{"compound": "initially bare MgO(100), then modified (O replaced by 2 F: 5.7 per nm²)", "system": "recoil ejection of F from the surface, kick along the outward normal to the F atom, which has 3 F-Mg bonds to the surface and is outermost, 1.41 nm² cell at 0 K", "method": "HSE06 on r2SCAN geometries", "remark": "not checked against measurements", "ΔE for removal of neutral F to infinity (all atoms frozen) [eV]": 7.39}
{"compound": "a single Hf adatom on Zn(0001)", "method": "r2SCAN+rVV10", "remark": "this method missed its lab check on barriers", "lowest hopping diffusion barrier [eV]": 0.846}
{"compound": "amorphous mixed oxide of indium, gallium and zinc in the atomic proportions 1:1:2", "system": "Ga atom (bonded to 4 O; 2.70 Å from the defect) at an O vacancy (charge +2; the missing O was bonded to 1 In and 2 Ga; nearest metals Ga at 1.8 Å, In at 2.4 Å, Ga at 2.7 Å, Ga at 3.2 Å and In at 3.6 Å)", "method": "r²SCAN", "remark": "such values missed their lab check; a learned potential made the glass", "C_Q(⁷¹Ga) [MHz]": 20.0, "η (EFG)": 0.70}
{"compound": "CoSi2 (cobalt disilicide)", "space_group": "Fm-3m, cubic", "system": "iron replacing cobalt (Fe_Co), chemical-potential range limited by precipitation of the pure elements or by vacancies forming spontaneously, without other compounds as competing phases", "method": "r²SCAN", "remark": "not checked against measurements", "defect formation energy of dissolved Fe, Co-rich chemical potentials, bulk Fe reference [eV]": 1.04, "defect formation energy of dissolved Fe, Si-rich chemical potentials, bulk Fe reference [eV]": -0.19}
{"compound": "pristine (110) facet of rutile-type SnO2", "system": "N atom (in C9H17HfN2; bonded to 2 C and Hf; N-C 1.45 to 1.46 Å, N-Hf 2.04 Å) of reacted HfCp(NMe2)3 (split into C9H17HfN2 (on O) and C2H6N (on Sn)), θ = 0.78 nm⁻²", "method": "r2SCAN ΔSCF on r2SCAN+rVV10 geometries", "remark": "not checked against measurements; other products may be lower", "N 1s CLS referenced to N bonded to 2 C and Hf in free CpHf(NMe2)3, average of 3 like atoms [eV]": 1.04, "ΔBE_initial(N 1s) vs. N bonded to 2 C and Hf in gas-phase HfCp(NMe2)3, 3-atom mean [eV]": 2.16, "final-state contribution to the N 1s core-level shift vs. N bonded to 2 C and Hf in gas-phase HfCp(NMe2)3, averaged over 3 such atoms [eV]": -1.12}
{"compound": "In2O3 in the amorphous state", "system": "O atom (bonded to 4 In; 2.72 Å from the defect) at interstitial H (charge -1; as H on metal; nearest metals In at 2.1 Å, In at 2.2 Å, In at 2.4 Å, In at 2.5 Å and In at 3.2 Å)", "method": "HSE06 on r2SCAN geometries", "remark": "such values missed their lab check; a learned potential made the glass; usually not the lowest form at this charge; includes a lasting rearrangement of the glass", "C_Q(¹⁷O) [MHz]": 2.09}
{"compound": "the reactant complex of the gas-phase abstraction Ru(cymene)(tmm) + F → Ru(cyclo[C(C(CH3)2)CHCHC(CH3)CHCH])(tmm) + HF", "system": "doublet; cymene: p-cymene, tmm: trimethylenemethane", "method": "PBE0-D3(BJ)//ωB97X-D3(BJ)", "remark": "not checked against measurements", "ΔH_298 with respect to the isolated reactants [kJ/mol]": -205.4}
{"compound": "hydroxylated α-Al2O3(1-102), with 4.1 terminal OH and 4.1 bridging OH per nm², after replacing 8.2 OH per nm² by Cl", "system": "reaction OH(surface) + HCl(g) → Cl(surface) + H2O(g), 1.22 nm² cell", "method": "rev-vdW-DF2//r2SCAN+rVV10", "remark": "not checked against measurements; a rebuilt layer, which a real surface needn't reach; the starting surface has a lower form", "integral reaction energy at this coverage, averaged from zero coverage [eV]": 0.27, "mean differential reaction energy over the coverage step from 5.8 per nm² to this coverage [eV]": 0.76}
{"compound": "In-Ga-O in the amorphous phase (In:Ga at. ratio 1:5)", "system": "O vacancy holding one H (charge 0; as H on metal; the missing O was bonded to 1 In and 2 Ga; nearest metals Ga at 1.9 Å, In at 2.2 Å, Ga at 2.3 Å, Ga at 3.1 Å and Ga at 3.5 Å)", "method": "HSE", "remark": "not checked against measurements; a learned potential made the glass; a separate and much higher structure than the next lower charge's", "energy relative to the average of the two neighboring charge states (positive if this form is never stable) [eV]": 2.02}
{"compound": "C on Si's site near the interface of nitrided SiO2 on the polar faces of 4H-SiC", "system": "nitrided SiO2/4H-SiC(000-1) interface 2 (C face), 1.9 Å into the a-SiO2, site coordinated by 4 O", "method": "TASK", "remark": "one site in one model; the same calculation in HSE06 missed its lab check", "effective Hubbard correlation energy U of the defect at charge +1 [eV]": 0.35}
{"compound": "wurtzite ZnO", "space_group": "P63mc", "system": "Cu on Zn's site next to In on Zn's site, charge +1, spin 1/2, about C1 symmetry, nucleus: O with 2 Zn at 1.99 Å, 1 In at 2.03 Å and 1 Cu at 2.14 Å, 2.14 Å from the atom with the most spin", "method": "r2SCAN on HSE06 geometries", "remark": "rough, as it's sensitive to the k-mesh; in a test radical the isotropic part was over 25% off the all-electron value", "¹⁷O A_iso [MHz]": 1.74, "electron–nuclear dipolar coupling constant T for ¹⁷O (A∥ = A_iso + 2T) [MHz]": -1.87}
{"compound": "single interstitial Sr atom in a-AlN", "system": "E_F halfway between the valence and conduction band edges", "method": "DD-PBE0 on r2SCAN geometries", "remark": "not checked against measurements; a learned potential made the glass", "energetically favored charge state [e]": 2}
{"compound": "amorphous mixed oxide of indium, gallium and zinc in the atomic proportions 5:1:6", "system": "O atom (bonded to 1 In, 1 Ga and 2 Zn; 2.85 Å from the defect) at an O vacancy (charge 0; the missing O was bonded to 2 In and 2 Zn; nearest metals In at 1.6 Å, In at 1.9 Å, Zn at 2.3 Å, Zn at 2.7 Å and Zn at 2.9 Å)", "method": "r²SCAN", "remark": "not checked against measurements; a learned potential made the glass; with the core hole its sign may differ", "initial-state contribution to the O 1s binding energy shift from the average over O atoms in the defect-free film [eV]": -0.10, "initial-state O 1s core-level binding energy shift relative to the same atom in the defect-free structure [eV]": 0.06}
{"compound": "SnF4(001)", "system": "ligand transfer F* + TiCl4 → Cl* + TiFCl3, which hands Cl to a top Sn atom (originally bonded to 6 F; already with 1 Cl in place of as many F), 1.65 nm^2 surface supercell", "method": "r2SCAN+rVV10", "remark": "the saddle may be that of another motion", "Bader charge of the reacting F atom at the transition state [e]": -0.73, "Bader charge of the reacting Ti atom at the transition state [e]": 2.11, "Bader charge of the reacting Cl atom at the transition state [e]": -0.57}
{"compound": "hydrogenated amorphous silicon carbonitride (SiCN:H) with 21% H (modelled as Si46N32C26H28)", "system": "reaction Si-C + H2 → Si-H + H-C of one molecule with one Si-C bond, at one 1.91 Å bond picked as typical, with the attacked Si bonded to 2 N and 2 C, and the leaving C to 1 H and 3 Si at angles of 97°, 112° and 127° to the bond", "method": "r2SCAN on r2SCAN+rVV10 geometries", "remark": "the same calculation in r2SCAN+rVV10 missed its lab check on reaction energies; the glass is a bond-switching model; this glass's gap and easiest reactions may be those of defects", "reaction energy relative to the gas-phase molecule and the pristine glass (negative = exothermic) [eV]": 1.79}
{"compound": "2H-aluminum nitride", "system": "silicon–vacancy complex (Si_Al–Vac_Al), defect charge 0, C1 point symmetry", "method": "HSE06 at r2SCAN's lattice", "minimum Si-N bond distance at the defect site [angstrom]": 1.688}